{"formula": "SnPt2S2Se4", "sg": "Cm", "xc": "rVV10", "bulk modulus [GPa]": 43}
{"formula": "Ca2Cu2BiAs", "sg": "P-6m2", "xc": "hybrid DFT (HSE06)", "lowest optical phonon at the zone centre (negative if imaginary) [cm⁻¹]": 29.18}
{"formula": "Au", "case": "+3% axial strain along [110] at fixed cross-section", "xc": "DFT (r2SCAN)", "remark": "doubtful", "energy relative to the unstrained cell [meV/atom]": 8.545}
{"formula": "NaGaTe2", "sg": "P-4m2", "xc": "DFT-PBEsol", "formation energy [eV per atom]": -0.5}
{"formula": "La2Co2I", "sg": "P-6m2", "xc": "hybrid DFT (HSE06)", "density of states within about 0.2 eV of the Fermi level [states/eV per atom]": 0.510}
{"formula": "LiRhPdZn", "sg": "F-43m", "xc": "r2SCAN+rVV10", "volume [Å³ per atom]": 13}
{"formula": "BaYAgSe3", "sg": "Cmcm", "xc": "DFT-PBEsol", "formation energy [eV per atom]": -1.6}
{"formula": "Pb5SeTe4", "sg": "C2/m", "case": "+3% biaxial strain in the (010) plane", "xc": "hybrid DFT (HSE06)", "longest distance from Se to its first shell of neighbours [Å]": 3.257, "strain normal to the (010) plane [%]": -1.936}
{"formula": "Ga2Al2N3As", "sg": "Pmm2", "xc": "SevenNet-l3i5 (machine-learned potential)", "remark": "doubtful: it relaxed to a cell whose proportions differ from the given one's by over 8%", "formation energy [eV per atom]": -0.6}
{"formula": "In2GaAl3Sb6", "sg": "C222", "xc": "DFT-PBEsol", "hole mass (harmonic mean over directions) [m_e]": 0.091, "shear modulus (Hill average) [GPa]": 26.12, "Young's modulus (Hill average) [GPa]": 66.64, "Poisson's ratio (Hill average)": 0.276, "Vickers hardness (empirical estimate) [GPa]": 3.944}
{"formula": "VFeF6", "sg": "R-3", "xc": "DFT-PBEsol", "remark": "without LO-TO splitting", "highest zone-center phonon [cm⁻¹]": 562}
{"formula": "Ca4OS3", "sg": "Pmn21", "case": "applied [100]–[010] shear of +1.2%", "xc": "hybrid DFT (HSE06)", "theoretical band gap [eV]": 3.9}
{"formula": "Ca2SeTe", "sg": "R3m", "xc": "DFT (r2SCAN)", "volume [Å³ per atom]": 30}
{"formula": "ScInTe3", "sg": "P21/m", "xc": "optB88-vdW", "hole mass (harmonic mean over directions) [m_e]": 0.301, "shear modulus (Hill average) [GPa]": 12.37, "Young's modulus (Hill average) [GPa]": 32.09, "Poisson's ratio (Hill average)": 0.296, "longitudinal speed of sound in a polycrystal [km/s]": 2.864}
{"formula": "MgSiN2", "sg": "R3m", "xc": "RPA@r2SCAN", "formation energy [eV per atom]": -1.0}
{"formula": "SnB2TiS6", "sg": "R-3", "case": "under biaxial strain of +1% in the (0001) plane", "xc": "DFT (r2SCAN)", "energy relative to the unstrained cell [meV/atom]": 1.478, "mean in-plane stress, positive in tension [GPa]": 1.175}
{"formula": "2-MnP4", "case": "under biaxial strain of +2% in the (010) plane", "xc": "mBJ", "theoretical smallest direct gap [eV]": 1.037, "measured": "unstrained MnP4 (monoclinic 8-layer (8L), C2/c): band gap = 0.28 eV (single crystal, thermal gap, twice the resistivity activation energy, resistivity vs temperature)"}
{"formula": "Sc3VO4Br4", "sg": "Fmm2", "case": "3 GPa", "xc": "rVV10", "lowest optical phonon at the zone centre (negative if imaginary) [cm⁻¹]": 57.24}
{"formula": "Mg3ZnO4", "sg": "C2/m", "case": "under biaxial strain of +0.8% in the (010) plane", "xc": "PET-OMat-S (machine-learned potential)", "volume [Å³ per atom]": 10}
{"formula": "Zr3TaN", "sg": "Pm-3m", "xc": "PET-OMAD-S (machine-learned potential)", "bulk modulus [GPa]": 148}
{"formula": "SrGaH5", "sg": "F-43m", "xc": "hybrid DFT (HSE06)", "formation energy [eV per atom]": -0.2}
{"formula": "Hf3SSe3Te2", "sg": "P3m1", "xc": "DFT (r2SCAN)", "remark": "doubtful: it includes the strain energy of another functional's geometry", "formation energy [eV per atom]": -1.4}
{"formula": "Ta2Ir", "sg": "I4/mmm", "xc": "hybrid DFT (HSE06)", "formation energy [eV per atom]": -0.4}
{"formula": "Sc2Cd", "sg": "Cmcm", "case": "constrained to the Sc2Zn lattice", "xc": "r2SCAN+SOC", "density of states within about 0.2 eV of the Fermi level [states/eV per atom]": 1.043}
{"formula": "V2NbMoC3", "sg": "R3m", "xc": "DFT (r2SCAN)", "density [g/cm³]": 7.165, "mean distance to the nearest neighbour [Å]": 2.087, "lattice constant a [Å]": 2.990, "lattice constant c [Å]": 29.35, "mean distance from the V site to its first shell of neighbours [Å]": 2.068}
{"formula": "ScAsS4", "sg": "P-1", "xc": "rVV10", "volume [Å³ per atom]": 23}
{"formula": "Ag2CdGeS2Te2", "sg": "C2", "xc": "hybrid DFT (HSE06)", "volume [Å³ per atom]": 27}
{"formula": "ScZrN", "sg": "P-6m2", "case": "under biaxial strain of -1.5% in the (11-20) plane", "xc": "r2SCAN+SOC", "volume [Å³ per atom]": 16}
{"formula": "TiZrNb2Si2", "sg": "I4mm", "xc": "DFT-PBEsol", "formation energy [eV per atom]": -0.7}
{"formula": "Cu2PbTe3", "sg": "Imm2", "case": "constrained to the Cu2SnTe3 lattice", "xc": "DFT-PBEsol", "remark": "without LO-TO splitting", "highest zone-center phonon [cm⁻¹]": 200}
{"formula": "HfPd2P2", "sg": "P-3m1", "xc": "AM05", "formation energy [eV per atom]": -0.8}
{"formula": "CsRbHgO2", "sg": "I4mm", "xc": "SevenNet-l3i5+D3(BJ) (machine-learned potential)", "remark": "without LO-TO splitting", "highest zone-center phonon [cm⁻¹]": 590}